First-principles data

α-cristobalite SiO2(101) slab bearing 4.9 single silanols (≡Si-OH) per square nanometer of surface, band of the antisymmetric deformation of CH3 bonded to two Al (2 modes per cell) at the reacting site after the step O-SiMe3* + Al2Me6 → O-Al2Me5* + SiMe4 (earlier: SiMe3(NMe2) binds at O-H and loses NMe2 as HNMe2), supercell cross-section 1.6 nm²
functional: rev-vdW-DF2
remark: not checked against measurements; the product may have lower forms
infrared intensity (per cell, field normal to the surface): 0.3 km/mol

bare gold (111) substrate, band of the rock of CH3 bonded to Si (mixed with the antisymmetric Si-C stretch of CH3 bonded to Si; the 3rd highest in wavenumber of 3 such; 2 modes per cell) at the reacting site after the step SiMe3(NMe2) → SiMe3* + NMe2*, supercell cross-section 1.2 nm²
functional: rev-vdW-DF2
remark: not checked against measurements; the real surface's full reconstruction is left out; the product may have lower forms
infrared intensity (per cell, field normal to the surface): 0.0 km/mol

bare Ir(111), band of the antisymmetric C-H stretch of CH3 bonded to C (mixed with the symmetric C-H stretch of CH2 bonded to C and Ir; 2 modes per cell) at the reacting site before the step Et* + H* → C2H6 (earlier: C2H6 dissociates at a bond to H), 1.0 nm² cell
functional: rev-vdW-DF2
remark: not checked against measurements
infrared intensity (per cell, field normal to the surface): 9.9 km/mol

bare ruthenium (0001) substrate, band of the antisymmetric deformation of CH3 bonded to Ru and Si (the lower in wavenumber of 2 such; 2 modes per cell) at the reacting site after the step SiHMe3 → SiMe3* + H*, supercell cross-section 1.0 nm²
functional: r²SCAN+rVV10
remark: not checked against measurements; the product may have lower forms
infrared intensity (per cell, field normal to the surface): 1.8 km/mol

H–Si(100)(2×1) with one Si–H bond per dimer atom, band of the bend of SiH bonded to three Si (2 modes per cell) at the reacting site before the step Si-H* + B2H6 → Si-B2H5* + H2, supercell cross-section 1.2 nm²
functional: DFT-PBEsol
remark: not checked against measurements
infrared intensity (per cell, field normal to the surface): 0.1 km/mol

amorphous InGaZnO4 with 6.9 OH/nm², band of the antisymmetric Zn-O stretch of O bonded to Hf and two Zn (one mode per cell) at the reacting site after the step O-H* + O-HfCl3* → (O)2HfCl2* + HCl (earlier: HfCl4 binds at O-H and loses Cl as HCl), supercell cross-section 1.2 nm²
functional: r²SCAN+rVV10
remark: not checked against measurements; one small patch, and a learned potential made the glass; the product may have lower forms; less sure, as it couples to atoms that were held
infrared intensity (per cell, field normal to the surface): 1.7 km/mol

(0001) surface of β-Si3N4 bearing 6.0 NH2 and 6.0 NH per square nanometer, band of the umbrella of CH3 bonded to C (one mode per cell) at the reacting site after the step N-H* + Ru(EtCp)(dmpd) → N-Ru(EtCp)* + Hdmpd (dmpd = 2,4-dimethylpentadienyl), supercell cross-section 1.5 nm²
functional: DFT-PBEsol
remark: not checked against measurements; the product may have lower forms; rough, from few k-points
infrared intensity (per cell, summed over both in-plane directions): 16 km/mol

bare molybdenum (110) substrate, band of the antisymmetric C-H stretch of CH2 bonded to C and Zn (mixed with the antisymmetric C-H stretch of CH3 bonded to C; one mode per cell) at the reacting site after the step ZnEt2 → ZnEt* + Et*, supercell cross-section 1.1 nm²
functional: rev-vdW-DF2
remark: not checked against measurements; the product may have lower forms
infrared intensity (per cell, field normal to the surface): 5.2 km/mol

hydroxylated α-Al2O3(1-102) (4.1 terminal OH/nm², 4.1 bridging OH/nm²), band of the Al-O stretch of OH bonded to Al (one mode per cell) at the reacting site before the step O-H* + SiMe3(NMe2) → O-SiMe3* + HNMe2, supercell cross-section 1.2 nm²
functional: r²SCAN+rVV10
remark: not checked against measurements
infrared intensity (per cell, field normal to the surface): 32 km/mol